Computed values

Task: estimate the SCAN+rVV10 result for Ca2AgAu3Si2S8 [P2] (remark: doubtful: it includes the strain energy of another functional's geometry).
Answer: mixing energy relative to CaAu$_2$SiS$_4$ and CaAg$_2$SiS$_4$ in the I222 structure 9.144 meV/atom